Computed values

r²SCAN+rVV10 run on Mn3Co [Fm-3m], (110) surface, 6.0 Å film finished: theoretical VBM–CBM gap = 0.00 eV
DD-r²SCANH run on niobium vanadium oxide (NbV3O10) [#6] finished: theoretical VBM–CBM gap = 3.34 eV
HSE12s run on In3Al2N2P3(100) surface [#44], thickness t = 5.6 Å finished: theoretical VBM–CBM gap = 1.08 eV
SCAN+rVV10 run on rock-salt GaN [#225] finished: theoretical VBM–CBM gap = 1.00 eV [measured: GaN (P63mc): band gap = 3.45 eV (298 K, direct)]
HSE run on intermetallic Rh2CuAl [#225] finished: theoretical VBM–CBM gap = 0.00 eV
PBEsol+DMFT run on WPt2Ni, (100) film, about 10 Å thick ({110} on the underlying tetragonal axes), with Pd for the outermost Ni finished: theoretical VBM–CBM gap = 0.00 eV
GGA-PBEsol run on Au2AgIn2Sn [P-4m2] finished: theoretical VBM–CBM gap = 0.00 eV
HSE run on ordered Li0.5Na0.5PbCl3 [#146] finished: theoretical VBM–CBM gap = 4.77 eV
HSE run on molybdenum gallium carbide (Mo2GaC), (10-10) slab, ~8 Å thick finished: theoretical VBM–CBM gap = 0.00 eV
SG4 run on ordered Mg0.5Zn0.5S [#8] finished: theoretical VBM–CBM gap = 2.50 eV
LDA run on intermetallic Sc2RuNi(110) surface [#123], thickness t = 9.0 Å finished: theoretical VBM–CBM gap = 0.00 eV
HSE run on ordered Ba1.5Sr0.5InGaO5 [#1] finished: theoretical VBM–CBM gap = 3.03 eV
HISS run on Na3Ba3PBi2(10-10) surface [#189], thickness t = 21.7 Å finished: theoretical VBM–CBM gap = 0.90 eV
r²SCAN+D3(BJ) run on SrAu2Zn2 [I4/mmm], (100) surface, 8.4 Å film finished: theoretical VBM–CBM gap = 0.00 eV
GGA-PBEsol run on intermetallic NiAgCu3(11-20) surface [#160], thickness t = 7.8 Å finished: theoretical VBM–CBM gap = 0.00 eV
HSE run on intermetallic CoNi2(100) surface [#15], thickness t = 8.0 Å finished: theoretical VBM–CBM gap = 0.00 eV
M08-HX run on ordered AgBTe0.25S0.25Se1.5 [#1] finished: theoretical VBM–CBM gap = 4.47 eV
HSE run on intermetallic RhNi4(110) surface [#139], thickness t = 5.4 Å finished: theoretical VBM–CBM gap = 0.00 eV
PBEsol+D3 run on GaAl3P2As2 [P3m1] finished: theoretical VBM–CBM gap = 1.28 eV
PBEsol+DMFT run on strontium copper chromium arsenide (SrCuCrAs2) [#119] finished: theoretical VBM–CBM gap = 0.00 eV
SOGGA run on CsClF(110) surface [#139], thickness t = 6.0 Å finished: theoretical VBM–CBM gap = 3.32 eV
r²SCAN run on FeSi-type PdGa(001) surface, thickness t = 9.8 Å finished: theoretical VBM–CBM gap = 0.00 eV
HSE03 run on lutetium titanium oxide (Lu2TiO5) [#63], (001) surface plane, thickness t = 10.3 Å finished: theoretical VBM–CBM gap = 4.13 eV
LDA run on lanthanum cobalt silicide (La2CoSi) [#160], (11-20) surface plane, thickness t = 4.0 Å finished: theoretical VBM–CBM gap = 0.00 eV
HSE run on NbRh2Zn [I4/mmm], (100) surface, 6.1 Å film finished: theoretical VBM–CBM gap = 0.00 eV
HSE run on intermetallic LaAg4Al2(100) surface [#139], thickness t = 3.5 Å finished: theoretical VBM–CBM gap = 0.00 eV
GGA-PBEsol run on CoNi4Cu3 [P1] finished: theoretical VBM–CBM gap = 0.00 eV
r²SCAN+SOC run on TaW2MoN4 [P-6m2] finished: theoretical VBM–CBM gap = 0.00 eV
PBEsol+DMFT run on BaSrNi4Zn6 [Amm2] finished: theoretical VBM–CBM gap = 0.00 eV
HSE run on cesium silver bromide (Cs5AgBr4) [#139], (110) surface plane, thickness t = 7.2 Å finished: theoretical VBM–CBM gap = 2.55 eV
r²SCAN+SOC run on La2AsSe(110) surface [#123], thickness t = 9.1 Å finished: theoretical VBM–CBM gap = 0.00 eV
HSE run on intermetallic NbPt3Al2(110) surface [#123], thickness t = 8.0 Å finished: theoretical VBM–CBM gap = 0.00 eV